First-principles data

crystal & symmetry & system & theory & remark & result & lab value \\
\hline
YMgCu2 & Amm2 & - & r2SCAN & - & colour CIELAB (L*) 83; colour CIELAB (a*) 2; colour CIELAB (b*) 7; colour CIELAB (C*) 7 & - \\
KNaNdNbO5 & P4/nmm & - & r2SCAN & - & shear modulus 40.3 GPa; Young's modulus 104 GPa; Poisson ratio 0.29; density 4.64 g/cm³; hydrostatic bulk modulus 81.3 GPa; universal anisotropy index 0.71 & - \\
Fe2PdO5 & C2/c & - & HSE06 & - & computed least direct gap 2.05 eV & - \\
Pd8AgSi2 & Immm & - & r2SCAN & - & volume 14.8 Å³/atom & - \\
SrMg3Ag2 & P6/mmm & - & r2SCAN & - & mean Bader charge (Sr) 1.35 e; mean Bader charge (Mg) 1.17 e; mean Bader charge (Ag) -2.42 e & - \\
BiMnSe3 & P21/m & - & r2SCAN+rVV10 & - & site moments (Mn) 3.93 μB & - \\
K2SrZrSe4 & P2/m & - & r2SCAN+rVV10 & - & nearest neighbours (Zr–Se) 2.69 Å; nearest neighbours (Sr–Se) 3.02 Å; nearest neighbours (K–Se) 3.17 Å & - \\
Sc2SnC & P63/mmc & - & r2SCAN & - & bulk modulus 101 GPa & - \\
Bi3TiTaO9 & P21 & - & r2SCAN & - & energy of formation -2.23 eV/atom & - \\
RaGd2Si3O10 & P21/m & 155Gd Mössbauer spectrum & r2SCAN & - & isomer shift against a source in SmPd3 (Gd) 0.50 mm/s; quadrupole coupling (Gd) 3.77 mm/s; field gradient Vzz (Gd) 8.56 ×10²¹ V/m²; field gradient's asymmetry (Gd) 0.82 & - \\
ZrNi8Au3 & R3m & - & r2SCAN & - & magnetisation 0.23 T; spin polarisation at Fermi level -52 % & - \\
clinopyroxene SrCoGe2O6 & - & - & r2SCAN+U & - & density 5.11 g/cm³ & - \\
Ta2B & I4/mcm & - & r2SCAN & metallic, and in good metals electrons carry most of the heat & bulk over shear modulus 1.35; longitudinal sound speed 5.84 km/s; transverse sound speed 3.57 km/s; mean sound speed 3.94 km/s; Debye temperature 492 K; minimum lattice thermal conductivity 1.3 W/(m K) & Debye temperature 328 K (calorimetric, traces of γ-TaB, low-temperature specific heat) \\
Pd5AuSn3 & P63/mcm & - & r2SCAN & - & width of hyperbolic range 0.00 eV; mean interband ε2 from 800 to 2500 nm 39 & - \\
KHf(CO3)(PO4) & P21 & - & r2SCAN & - & volume 15.3 Å³/atom & - \\
AcPuN2I & P21/m & - & r2SCAN+rVV10 & - & energy of formation -1.63 eV/atom & - \\
BaCu2As4 & Fddd & - & r2SCAN & - & density 6.01 g/cm³ & - \\
V2Rh3Pt3 & Pm & - & r2SCAN & - & nearest neighbours (V–Rh) 2.66 Å; nearest neighbours (Rh–Pt) 2.68 Å; nearest neighbours (V–Pt) 2.68 Å & - \\
Ag2GaTeSe4 & P1 & - & r2SCAN+rVV10 & - & interband ε2 (0.5 eV) 4.3; interband ε2 (0.75 eV) 14; interband ε2 (1 eV) 7.8; interband ε2 (1.25 eV) 3.2; interband ε2 (1.5 eV) 3.2; interband ε2 (2 eV) 6.6 & - \\
ReSbO2F8 & P21/c & - & r2SCAN + spin-orbit coupling & - & valence spin splitting 0.00 meV; valence spin splitting coefficient α 0.00 eV Å; conduction spin splitting 0.00 meV; conduction spin splitting coefficient α 0.00 eV Å & - \\
AuTa2S6 & C2/m & - & r2SCAN+rVV10 & - & width of hyperbolic range 0.23 eV; mean interband ε2 from 800 to 2500 nm 9.6 & - \\
GdYCu2O2S2 & P4mm & - & r2SCAN shifted to the HSE06 gap & - & refractive index at 589 nm (across c) 2.69; refractive index at 589 nm (along c) 2.55 & - \\
CaEuU2O8 & R-3m & - & r2SCAN & - & energy of formation -3.51 eV/atom & - \\
Sr3SnN & Cmmm & - & r2SCAN+rVV10 & - & sunlight absorbed by an opaque piece 64 %; daylight through a 10 nm film 37 %; width of hyperbolic range 0.00 eV; mean interband ε2 from 800 to 2500 nm 5.6 & - \\
ThCo9Si2 & I41/amd & - & r2SCAN & - & electrons per atom (filled shells, Th 6d) 3.2; band centre from the Fermi level (filled shells, Th 6d) -3.01 eV; electrons per atom (filled shells, Th 5f) 0.6; band centre from the Fermi level (filled shells, Th 5f) -1.98 eV; electrons per atom (filled shells, Co 3d) 7.8; band centre from the Fermi level (filled shells, Co 3d) -2.61 eV & - \\
AgMg2F5 & Cmcm & - & r2SCAN & - & elastic constant (C44) 22.7 GPa; elastic constant (C55) 33.4 GPa; elastic constant (C66) 26.3 GPa & - \\
InCrVF6 & P312 & - & r2SCAN+U & - & other spins edge below the valence band top 1.99 eV; other spins edge above the conduction band bottom 0.96 eV & - \\
ScCo3B & Pm-3m & - & r2SCAN & - & permittivity at 633 nm (ε1) 2.0; permittivity at 633 nm (ε2) 24 & - \\
6H-zinc monoselenide & - & - & r2SCAN & - & electron density of states mass 0.13 m_e; effective density of conduction states at 300 K 1.2e+18 per cm³; distance to the next conduction band 0.90 eV; hole mass 0.99 m_e; hole density of states mass 1.6 m_e; effective density of valence states at 300 K 5.2e+19 per cm³ & ZnSe (zincblende, F-43m): hole mass 0.6 m_e \\
TaNb2Ru5 & Pbam & - & r2SCAN & - & reflectance (450 nm) 61 %; reflectance (550 nm) 59 %; reflectance (633 nm) 57 %; reflectance (650 nm) 57 % & - \\
ZnMn(CO3)2 & R-3 & - & r2SCAN+U shifted to the HSE06 gap & - & refractive index at 589 nm (across c) 1.85; refractive index at 589 nm (along c) 1.63 & - \\
A-site-ordered perovskite NdCu3Ru4O12 & - & - & r2SCAN & - & Curie Weiss temperature without 4f moments 236 K & - \\